Formula	Theory	Theoretical G0W0 band gap without excitonic effects [eV]
elpasolite InNaCs2Cl6	G0W0 from r²SCAN, before the exciton	6.17